First-principles data

| Crystal | Symmetry | Case | Method | Remark | Result |
|---|---|---|---|---|---|
| CdSeSnTe | R3m | at the lattice parameters of SnGeSeTe | DFT (r2SCAN) | - | DOS near EF (about ±0.2 eV) 0.080 states/eV per atom |
| Ag5CuSn2 | Immm | - | DFT-PBE | - | DOS near EF (about ±0.2 eV) 0.326 states/eV per atom |
| GaBi (gallium bismuthide) | P63/mmc | - | WC | - | DOS near EF (about ±0.2 eV) 0.600 states/eV per atom |
| LiSe6Ti3 | P-3m1 | - | r²SCAN+rVV10 | - | DOS near EF (about ±0.2 eV) 0.390 states/eV per atom |
| SbNbH8 | Cmmm | - | DFT-PBE | - | DOS near EF (about ±0.2 eV) 0.290 states/eV per atom |
| FeNi6Pt | P4/mmm | +2% [100] uniaxial strain | DFT-PBEsol | - | DOS near EF (about ±0.2 eV) 1.262 states/eV per atom; DOS spin polarization near EF -62.32 %; largest single-site spin moment (m_max) 2.800 Bohr magnetons; strain energy 2.441 meV per atom; tension-positive uniaxial stress 3.620 GPa |
| FeMn | P4/mmm | -3% (100) biaxial strain | DFT (r2SCAN) | doubtful | DOS near EF (about ±0.2 eV) 1.353 states/eV per atom; average Fermi velocity 3.476 10⁵ m/s |
| MnV | Pm-3m | - | DFT (r2SCAN) | - | DOS near EF (about ±0.2 eV) 0.268 states/eV per atom; average Fermi velocity 5.845 10⁵ m/s |